Simulation summary

compound; space group; theory; result
orthorhombic CuGa; Pnma; DFT-r2SCAN; "interband part of Im ε(ω) at a photon energy of 0.5 eV 49; interband part of Im ε(ω) at a photon energy of 0.75 eV 50; interband part of Im ε(ω) at a photon energy of 1 eV 41; interband part of Im ε(ω) at a photon energy of 1.25 eV 36; interband part of Im ε(ω) at a photon energy of 1.5 eV 32; interband part of Im ε(ω) at a photon energy of 2 eV 38"
tetragonal ZrVSn; I4/mmm; DFT-r2SCAN; "interband part of Im ε(ω) at a photon energy of 3 eV 13; interband part of Im ε(ω) at a photon energy of 5 eV 7.9"
tetragonal SrPd2SnSb; P4/nmm; DFT-r2SCAN; "interband part of Im ε(ω) at a photon energy of 3 eV 4.5; interband part of Im ε(ω) at a photon energy of 5 eV 6.5"
Ca8Pd2Bi; C2/m; DFT-r2SCAN; "interband part of Im ε(ω) at a photon energy of 3 eV 5.8; interband part of Im ε(ω) at a photon energy of 5 eV 4.1"
rhombohedral ZrSnS2; R-3m; DFT-r2SCAN; "interband part of Im ε(ω) at a photon energy of 3 eV 6.4; interband part of Im ε(ω) at a photon energy of 5 eV 6.3"
hexagonal YbGa2; P6/mmm; DFT-r2SCAN; "interband part of Im ε(ω) at a photon energy of 3 eV 9.0; interband part of Im ε(ω) at a photon energy of 5 eV 7.2"
rhombohedral Cr2Se3; R-3; DFT-r2SCAN; "interband part of Im ε(ω) at a photon energy of 0.5 eV 13; interband part of Im ε(ω) at a photon energy of 0.75 eV 11; interband part of Im ε(ω) at a photon energy of 1 eV 11; interband part of Im ε(ω) at a photon energy of 1.25 eV 8.7; interband part of Im ε(ω) at a photon energy of 1.5 eV 8.4; interband part of Im ε(ω) at a photon energy of 2 eV 7.9"
tetragonal Pd2ZnAl2; P4/mbm; DFT-r2SCAN; "interband part of Im ε(ω) at a photon energy of 3 eV 14; interband part of Im ε(ω) at a photon energy of 5 eV 4.8"